{"compound": "RbLaW₂O₈", "space_group": "#12", "method": "DFT (r2SCAN)", "stiffness coefficient c46 [GPa]": 1.1}
{"compound": "ScPSe3S", "space_group": "P-1", "method": "r2SCAN+rVV10", "stiffness coefficient c24 [GPa]": -1.0, "stiffness coefficient c25 [GPa]": 0.2, "stiffness coefficient c26 [GPa]": 3.3, "stiffness coefficient c34 [GPa]": 3.4, "stiffness coefficient c35 [GPa]": -0.5, "stiffness coefficient c36 [GPa]": 1.5}
{"compound": "La₄Cu₃Zn", "space_group": "#25", "method": "DFT (r2SCAN)", "stiffness coefficient c44 [GPa]": 12.4, "stiffness coefficient c55 [GPa]": 9.5, "stiffness coefficient c66 [GPa]": 11.7}
{"compound": "Co2Ni5Pt5", "space_group": "C2/m", "method": "DFT (r2SCAN)", "stiffness coefficient c44 [GPa]": 123, "stiffness coefficient c55 [GPa]": 107, "stiffness coefficient c66 [GPa]": 141, "stiffness coefficient c15 [GPa]": 3.2, "stiffness coefficient c25 [GPa]": -2.2, "stiffness coefficient c35 [GPa]": 2.9}